DFT results

Sr8Au2Zn in C2/m by r²SCAN → bandgap calculated with spin–orbit coupling (SOC) 0.00 eV